single Cr atom on suspended single-layer 1T-ZrS2 with one V_S in the top face
functional: r²SCAN+rVV10
remark: this method missed its lab check
energy relative to the free atom (at the transition state for passing through): -0.67 eV
energy relative to bulk Cr (at the transition state for passing through): 3.08 eV
energy relative to an adatom on the pristine sheet (at its deepest site): -0.03 eV
energy relative to an adatom on the pristine sheet (at the transition state for passing through): 2.10 eV

alpha-aluminium oxide, Ni dopant on an Al site (Ni(Al)), total magnetization (μB): 0 for q = +1, 1 for q = 0
functional: HSE06
remark: such values missed their lab check
emission width at 0 K (electron capture at charge +1): 0.72 eV

InGaZnO4 (IGZO) (P2/m), In vacancy next to H in an interstitial position (V(In)–H(i)), cation-ordered structure, In site coordinated by 6 O, average distance 2.19 Å, total magnetic moment 2 μB for q = +2 and 1 μB for q = +1
functional: HSE06
remark: the same atoms are lower as another defect; one vibration describes it poorly; from an extrapolated curve; such barriers missed their lab check, and real ones can be far lower
Marcus capture barrier (electron capture at charge +2): 0.04 eV
Marcus capture barrier (hole capture at charge +1): 0.14 eV

pristine Pt(111), ordered monolayer of the alcohol C12H26O (R-OH → RO* + ½ H2, R = dodecyl), molecules packed at 5 per nm², 1 to a cell
functional: rev-vdW-DF2
remark: not checked against measurements
reaction energy per molecule (from the uncoated surface and the gas, negative if favourable): -0.54 eV
reaction energy per area (from the uncoated surface and the gas, negative if favourable): -2.7 eV/nm²
work function of the uncoated surface: 5.98 eV

4H-silicon carbide, S dopant on a C site next to F in an interstitial position (S(C)–F(i)), most stable geometry for each charge state
functional: r2SCAN
remark: not checked against measurements
transition level above valence band (+1/0): 2.29 eV
pressure coefficient of the transition level's height above the valence band (+1/0): 2 meV/GPa
pressure coefficient of the transition level's depth below the conduction band (+1/0): 1 meV/GPa

gaseous TiCl2(NEtMe), name: dichloro(ethylmethylamido)titanium
functional: binary-encounter-Bethe (BEB) theory on G0W0 levels//ωB97X-D3(BJ)
remark: not checked against measurements
peak total electron-impact ionization cross section: 21.7 Å²
electron energy at the peak of the ionization cross section: 72 eV

an interstitial O2 molecule in amorphous In-Ga-Zn oxide (In:Ga:Zn = 3:1:1), at a site beside a void where it rests at charge 0 as a triplet O2 molecule, with O bonded to no metal, and O bonded to no metal
functional: HSE06
remark: a learned potential made the glass; not checked against measurements, and a related check on crystals missed; one site in one model; includes a lasting rearrangement of the glass
effective correlation energy U: -0.34 eV

the reaction Ni(tmeda)Cl2(g) + 1/2 CH3OH(g) → Ni(s) + tmeda(g) + 1/2 CO(g) + 2 HCl(g), tmeda: tetramethylethylenediamine
functional: ωB97M(2) with measured sublimation enthalpies
remark: the same calculation in ωB97M-V missed its lab check
reaction enthalpy at 298 K: 1.94 eV

H-terminated Si(100)-(2×1) (one H per dimer atom), band of the Si-H stretch of SiH bonded to three Si (the higher in wavenumber of 2 such; one mode per cell) at the reacting site after the step Si-H* + Hf(MeCp)2Me(OMe) → Si-Hf(MeCp)2(OMe)* + CH4, cell area 1.2 nm²
functional: rev-vdW-DF2
remark: not checked against measurements; the product may have lower forms
infrared intensity (per cell, field normal to the surface): 9.0 km/mol

single CuInP2S6-type layer of CuYP2Se6, PE phase, fully optimized cell
functional: PBEsol
remark: not checked against measurements
energy relative to the polar form: 35.85 meV per 10-atom cell

adsorbate-free rutile-type SnO2(110), ordered monolayer of the carboxylic acid C19H38O2 (R-COOH → RCOO* + H*, R = octadecyl, H* on a surface anion)
functional: rev-vdW-DF2
remark: this kind of calculation missed its lab check; sensitive to the slab's thickness; at one density or more, not every molecule is bonded to the surface; at one density or more, protons moved, so the layer isn't quite the equation's product
packing density with the lowest energy per molecule (out of 2.33, 3.11 and 4.66): 2.33 molecules/nm²

an O vacancy with 2 Al in place of 2 Hf beside it near the interface of amorphous HfO2 on amorphous SiO2, 1.2 Å into the amorphous HfO2 from interface 1
functional: HSE06
remark: one site in one model
net spin moment (charge state -1): 1 μB
largest Hirshfeld spin of one atom, on Hf (charge state -1): 0.34 μB

step SiH2Cl2* → SiH2Cl* + Cl* on EtCp-precovered CoSi(100) (Co/Si termination, 1.9 EtCp nm⁻²), surface cell area 1.56 nm²
functional: RPBE//rev-vdW-DF2
remark: the barrier may be too high, as the path starts above the reactants' lowest state
reverse activation barrier from the separately adsorbed products: 0.71 eV
energy of the transition state relative to the gas-phase reactant: -0.03 eV

H-terminated Si(001)-(2×1) under −1.5% biaxial strain, neutral Te atom on Si's site, 2.29 nm² surface cell
functional: rev-vdW-DF2//r²SCAN+rVV10
remark: r2SCAN+rVV10 missed its lab check
segregation energy from the ninth atomic layer to the top atomic layer (negative if favourable): -0.78 eV
segregation energy from the ninth atomic layer to the second atomic layer (negative if favourable): -0.31 eV
segregation energy from the ninth atomic layer to the third atomic layer (between the dimer rows) (negative if favourable): 0.03 eV
segregation energy from the ninth atomic layer to the fourth atomic layer (between the dimer rows) (negative if favourable): -0.07 eV
segregation energy from the ninth atomic layer to the fourth atomic layer (under a dimer row) (negative if favourable): 0.21 eV
segregation energy from the ninth atomic layer to the sixth atomic layer (negative if favourable): 0.01 eV

densified a-SiO2, reaction Si-O + H2 → Si-H + H-O of one molecule with one Si-O bond, pre-reaction complex at one 1.65 Å bond chosen for a low-energy transition state, attacked Si bonded to 4 O, leaving O bonded to 2 Si, Si–O–Si angle 123°
functional: r²SCAN+rVV10
remark: the glass is a bond-switching model
Bader charge of the attacked Si: 3.26 e
Bader charge of the leaving O: -1.62 e
Bader charge of the molecule's attacking H: -0.02 e
Bader charge of the transferred H: 0.02 e

amorphous In-Ga-Zn-O (In:Ga:Zn = 3:2:1), O atom (bonded to 2 In and 1 Ga at 1.87 to 2.12 Å), quenched, defect-free, sample ID 7
functional: r²SCAN with semicore states
remark: such values missed their lab check; a learned potential made the glass
quadrupole coupling C_Q of ¹⁷O: 5.21 MHz

the reaction MoOF4* + Al* → MoOF3* + AlF* on Mo(110) precovered with 14.3 Al per nm², 1.12 nm² cell
functional: r²SCAN+rVV10//rev-vdW-DF2
remark: the same calculation in rev-vdW-DF2 missed its lab check on clean surfaces' barriers; an adsorbed state may be short-lived; it may split as it lands; the saddle has no imaginary mode on a rigid slab
activation barrier from the separately adsorbed reactants: 1.03 eV

Si-O bond-breaking step in wet etching of Hf silicate by aqueous H3PO4 (cluster model Si(OH)3-OHf(OH)3), 1 M etchant, 3 more waters treated explicitly, associative channel
functional: ωB97M-V/SMD//B3LYP-D4
remark: this method missed its lab check; the metal has fewer neighbors than in many solids, so may react far more easily than its film; the metal may hold too few waters; forms with a further bridge, which can be much lower, were left out
gas-phase electronic part of the Gibbs energy barrier at 25 °C: 84.7 kJ/mol
continuum solvation part of the Gibbs energy barrier at 25 °C: -14.9 kJ/mol
zero-point part of the Gibbs energy barrier at 25 °C: -0.1 kJ/mol
thermal enthalpy part of the Gibbs energy barrier at 25 °C: -2.1 kJ/mol
entropic (-TΔS) part of the Gibbs energy barrier at 25 °C: 6.3 kJ/mol

intermediate of the gas-phase ligand exchange Ta((CH3)3CN)(N(CH3)2)3 + BCl3 → Ta((CH3)3CN)(N(CH3)2)2Cl + BCl2N(CH3)2, singlet state, after bond formation but before bond cleavage
functional: ωB97X-D3(BJ)
B-N distance (bond that the reaction forms): 1.53 Å
B-N Mayer bond order (bond that the reaction forms): 0.98

o-Hf0.5Zr0.5O2(100) on a-SiO2, O atom (bonded to 2 Si at 1.59 Å with an angle of 145°; 4.7 Å from the defect's centre; 5.8 Å into the amorphous SiO2 from the other interface) at an O vacancy (charge 0; 3.0 Å into the amorphous SiO2 from the interface) in a stack
functional: HSE06
remark: one small model of the interface; the alloy is an ordered stand-in
intrinsic-atomic-orbital (IAO) charge of O (ground state): -0.93 e

pristine Al(111), Si atom (in SiH2; bonded to 2 H, and to 3 Al of the surface) of the adsorbed product of the step SiH2Cl* → SiH2* + Cl* (earlier: SiH2Cl2 dissociates at its bond to Cl), θ = 0.91 nm⁻²
functional: r²SCAN ΔSCF on r²SCAN+rVV10 geometries
remark: not checked against measurements; the product may have lower forms
core-level Si 2p3/2 binding-energy shift (relative to Si bonded to 2 H and 2 Cl in gaseous SiH2Cl2, after adding the adsorbate-free surface's work function): -5.54 eV
initial-state part of the Si 2p3/2 shift (relative to Si bonded to 2 H and 2 Cl in gaseous SiH2Cl2, after adding the adsorbate-free surface's work function): -1.78 eV
final-state (screening) part of the Si 2p3/2 shift (relative to Si bonded to 2 H and 2 Cl in gaseous SiH2Cl2, after adding the adsorbate-free surface's work function): -3.76 eV

hydrolytic cleavage of the silicon–oxygen bond of the SiO2 model compound Si(OH)2F-OSi(OH)3 by H2O in an aqueous medium, 1 additional explicit water molecule(s), neat water, associative pathway
functional: ωB97M-V/SMD//B3LYP-D4
remark: this method missed its lab check
electronic energy of the product complex relative to the separated reactants: -29.3 kJ/mol

one B atom on free-standing monolayer h-BN with a four-atom hole (one N and its three neighbours) whose 6 rim atoms are replaced by O, where it lands
functional: HSE06-D3(BJ) on r²SCAN+rVV10 geometries
remark: bonds of the sheet break open
net spin moment: 1 μB
theoretical gap between the filled and empty levels at Γ (in a periodic sheet of 68 atoms): 2.70 eV

N at the coincidence boundary between Cu (111) and Mo (110), one solute per 1.11 nm² of interface, lattice-matched at 10:8 surface cells with a 5.3° twist, mismatch strain of 0.3% and -1.7% taken up by Mo
functional: r2SCAN
remark: this method missed its lab check; an idealized interface, with no sites tried inside the Mo; the conductor would break within itself first
Rice-Wang change in the work of separation per solute atom (negative if embrittling) (solute on the Mo fracture surface): -1.55 eV
change in the work of separation per area (solute on the Mo fracture surface): -0.22 J/m²

reaction SiCl* → Cl* + Si* on Ru/Si-terminated CsCl-type RuSi(110) precovered with 6.2 P per nm², surface cell area 0.97 nm²
functional: harmonic transition-state theory on RPBE//rev-vdW-DF2
remark: the barrier may be too high, as the path starts above the reactants' lowest state; the surface itself rearranges
log10 of the forward rate constant in s⁻¹ (200 °C): 4.5
log10 of the forward rate constant in s⁻¹ (300 °C): 6.0
log10 of the forward rate constant in s⁻¹ (400 °C): 7.0

free-standing (100)-cut slab of CaF₂-type CeO2 (Fm-3m) containing 6 cation planes, under +2% biaxial strain, clean surfaces
functional: one-shot HSE06 on r²SCAN+rVV10 orbitals and geometries
remark: not checked against measurements; one-shot gaps come out too wide in this compound; the k-mesh can miss a band edge
electron affinity (mean of both faces): 3.60 eV
theoretical band gap (counting any surface states): 4.06 eV

densified a-SiO2 with one extra Co atom, q = -1, average of the lowest-energy sites of the cells
functional: r2SCAN
remark: the glass is a bond-switching model
Bader charge of Co: 0.43 e
net spin moment: 2 μB

H_i near the SiO2/4H-SiC(0001) and (000-1) interfaces (structure model 3), 2.3 Å into the 4H-SiC from interface 2, the C face, (000-1), of 4H-SiC against SiO2, bonded to 1 C at charge +1, bonded to 3 Si at charge -1
functional: r2SCAN
remark: one site in one model; a metastable level in HSE06; its depth differs with its charge; the same calculation in HSE06 missed its lab check
transition level above valence band of 4H-SiC (0/-1): 1.18 eV

wurtzite zinc(II) oxide, Cu dopant on a Zn site next to a N dopant on an O site (Cu(Zn)–N(O)), most stable geometry for each charge state
functional: DD-r²SCAN
remark: not checked against measurements
relaxation volume (charge +2, Fermi level at the valence band top): 16.8 Å³
relaxation volume (charge +2, Fermi level at the conduction band bottom): 21.8 Å³
slope of the formation energy with tensile biaxial strain in the (001) plane (charge +2, Fermi level at the valence band top): -301 meV/%
slope of the formation energy with tensile strain under uniaxial stress along [100] (charge +2, Fermi level at the valence band top, minimum over orientations): -90 meV/%
slope of the formation energy with tensile strain under uniaxial stress along [100] (charge +2, Fermi level at the valence band top, maximum over orientations): -67 meV/%

N adatom on Ir(111) with a preadsorbed N,N′-dimethylacetamidinate coverage of 2.5 nm⁻², 1.61 nm² cell, Me-amd: N,N'-dimethylacetamidinate
functional: rev-vdW-DF2
shortest bond from adsorbate N to surface Ir: 1.96 Å

amorphous In-Ga-Zn oxide (In:Ga:Zn = 2:1:2), O atom (bonded to 2 In, 1 Ga and 1 Zn; 3.79 Å from the defect) at an O vacancy (charge 0; the missing O was bonded to 1 In, 1 Ga and 1 Zn; nearest metals Ga at 1.7 Å, Zn at 1.8 Å, Zn at 2.6 Å, In at 2.9 Å and Ga at 3.7 Å)
functional: r2SCAN
remark: not checked against measurements; a learned potential made the glass; with the core hole its sign may differ
initial-state O 1s binding-energy shift (relative to its element's mean in the defect-free film): 0.25 eV
initial-state O 1s binding-energy shift (relative to the same atom without the defect): -0.17 eV

amorphous In-Zn oxide (In:Zn = 2:1), Zn atom (with a share of the trapped electrons; neighbours O at 1.94, 1.94 and 2.29 Å; nearest metal In at 2.72 Å; 2.82 Å from the defect) at an O vacancy holding one H (charge -1; as H on metal; the missing O was bonded to 4 In; nearest metals In at 1.7 Å, In at 2.4 Å, In at 2.5 Å, In at 2.5 Å and Zn at 2.8 Å)
functional: r2SCAN
remark: not checked against measurements; a learned potential made the glass; it may ionize in a larger cell; metals trap two of the electrons, and in HSE06 such forms are almost never as stable as charge +1; includes a lasting rearrangement of the glass; without the cell's charged background, about 0.2 eV higher per unit of positive charge; with the core hole its sign may differ
initial-state Zn 1s binding-energy shift (relative to its element's mean in the defect-free film): 1.10 eV
initial-state Zn 1s binding-energy shift (relative to the same atom without the defect): 1.07 eV